[r²SCAN] Ti-Ga-Al compound Ti2Ga2Al (P4/m), (121) facet: electron work function = 4.4 eV
[r²SCAN] ordered Mg0.25Cd0.25Zn0.5Te (I-4), neutral V_Zn, Zn-rich conditions: E_form = 3.0 eV